Simulation summary

InGaAl₂Sb₄ (space group P1), P1 order with 58% unlike pairs by PET-OMat-S (machine-learned potential) → K_0 45 GPa